Within r2SCAN+rVV10//rev-vdW-DF2, solid Mg2(C8H11N2)2(tBu)2 (C8H11N2 has SMILES CC(C)N=Cc1ccc[n-]1) (molecular crystal, space group P-1, 1 formula unit per primitive cell) (remark: the same calculation in rev-vdW-DF2 missed its lab check on differences between like compounds; melting and decomposition are ignored) is found to have a common logarithm of the equilibrium vapor pressure in Pa at 25 °C of -8.0, a common logarithm of the equilibrium vapor pressure in Pa at 125 °C of -1.5, a common logarithm of the equilibrium vapor pressure in Pa at 175 °C of 0.7, a common logarithm of the equilibrium vapor pressure in Pa at 225 °C of 2.5 and an equilibrium sublimation temperature at p = 1 Torr of 487 K.
solid Os3(CO)10H2 (molecular crystal, space group P-1, 2 formula units per primitive cell) was studied in r2SCAN-D4//rev-vdW-DF2 (remark: the same calculation in rev-vdW-DF2 missed its lab check on differences between like compounds; melting and decomposition are ignored; this method overstates metal-organics' vapor pressures, on average over tenfold), where its common logarithm of the equilibrium vapor pressure in Pa at 0 °C equals -1.5, its common logarithm of the equilibrium vapor pressure in Pa at 25 °C equals 0.1, its common logarithm of the equilibrium vapor pressure in Pa at 50 °C equals 1.5, its common logarithm of the equilibrium vapor pressure in Pa at 100 °C equals 3.7 and its equilibrium sublimation temperature at p = 1 Torr equals 336 K.
Within r2SCAN+rVV10//rev-vdW-DF2, solid Mn(C14H23)2 (C14H23 has SMILES CC(C)c1cc(C(C)C)c(C(C)C)[cH-]1) (molecular crystal, space group P-1, 1 formula unit per primitive cell) (remark: the same calculation in rev-vdW-DF2 missed its lab check on differences between like compounds; melting and decomposition are ignored) is found to have a common logarithm of the equilibrium vapor pressure in Pa at 25 °C of -8.3, a common logarithm of the equilibrium vapor pressure in Pa at 150 °C of -0.5, a common logarithm of the equilibrium vapor pressure in Pa at 200 °C of 1.4, a common logarithm of the equilibrium vapor pressure in Pa at 250 °C of 3.0 and an equilibrium sublimation temperature at p = 1 Torr of 494 K.
Within r2SCAN-D4//rev-vdW-DF2, solid Cu(C7H11N2)(C6H12) (C7H11N2 has SMILES CC([NH-])=CC1=NCCC1, C6H12 has SMILES C=CC(C)(C)C) (molecular crystal, space group P212121, 4 formula units per primitive cell) (remark: the same calculation in rev-vdW-DF2 missed its lab check on differences between like compounds; melting and decomposition are ignored; this method overstates metal-organics' vapor pressures, on average over tenfold) is found to have a common logarithm of the equilibrium vapor pressure in Pa at 25 °C of -0.9, a common logarithm of the equilibrium vapor pressure in Pa at 75 °C of 1.7, a common logarithm of the equilibrium vapor pressure in Pa at 125 °C of 3.6, a common logarithm of the equilibrium vapor pressure in Pa at 175 °C of 5.0 and an equilibrium sublimation temperature at p = 1 Torr of 359 K.
Within r2SCAN+rVV10//rev-vdW-DF2, solid Fe(C14H14O) (C14H14O has SMILES CC(CC([O-])=C1C=CC=C1)c1cc[cH-]c1) (molecular crystal, space group P212121, 4 formula units per primitive cell) (remark: the same calculation in rev-vdW-DF2 missed its lab check on differences between like compounds; melting and decomposition are ignored) is found to have a common logarithm of the equilibrium vapor pressure in Pa at 25 °C of -4.2, a common logarithm of the equilibrium vapor pressure in Pa at 75 °C of -1.3, a common logarithm of the equilibrium vapor pressure in Pa at 125 °C of 0.9, a common logarithm of the equilibrium vapor pressure in Pa at 175 °C of 2.6 and an equilibrium sublimation temperature at p = 1 Torr of 434 K.
solid Ga2(C4H7O3)2(Me)4 (C4H7O3 has SMILES COC(=O)C(C)[O-]) (molecular crystal, space group P21, 2 formula units per primitive cell) was studied in r2SCAN+rVV10//rev-vdW-DF2 (remark: the same calculation in rev-vdW-DF2 missed its lab check on differences between like compounds; melting and decomposition are ignored), where its common logarithm of the equilibrium vapor pressure in Pa at 25 °C equals -2.9, its common logarithm of the equilibrium vapor pressure in Pa at 50 °C equals -1.3, its common logarithm of the equilibrium vapor pressure in Pa at 100 °C equals 1.3, its common logarithm of the equilibrium vapor pressure in Pa at 150 °C equals 3.3 and its equilibrium sublimation temperature at p = 1 Torr equals 391 K.
solid Os(C8H10O)(acac)2 (C8H10O has SMILES C1=CC2CC=CC(C1)O2) (molecular crystal, space group P-1, 2 formula units per primitive cell, hypothetical packing copied from the Ru analogue) was studied in rev-vdW-DF2 (remark: this method missed its lab check on differences between like compounds; melting and decomposition are ignored; this method overstates metal-organics' vapor pressures, on average over tenfold; this functional's sublimation energies depend on the pseudopotentials), where its common logarithm of the equilibrium vapor pressure in Pa at 25 °C equals -6.4, its common logarithm of the equilibrium vapor pressure in Pa at 125 °C equals -0.2, its common logarithm of the equilibrium vapor pressure in Pa at 175 °C equals 1.8, its common logarithm of the equilibrium vapor pressure in Pa at 225 °C equals 3.4 and its equilibrium sublimation temperature at p = 1 Torr equals 457 K.
Within r2SCAN-D4//rev-vdW-DF2, solid C16H36N2O2Sb2 (SMILES CC(C)(C)[O][Sb]12=[Sb]([O]C(C)(C)C)([N]1C(C)(C)C)[N]2C(C)(C)C) (molecular crystal, space group P21/c, 2 formula units per primitive cell) (remark: the same calculation in rev-vdW-DF2 missed its lab check on differences between like compounds; melting and decomposition are ignored) is found to have a common logarithm of the equilibrium vapor pressure in Pa at 25 °C of -1.5, a common logarithm of the equilibrium vapor pressure in Pa at 100 °C of 2.3, a common logarithm of the equilibrium vapor pressure in Pa at 150 °C of 4.1, a common logarithm of the equilibrium vapor pressure in Pa at 200 °C of 5.5 and an equilibrium sublimation temperature at p = 1 Torr of 368 K.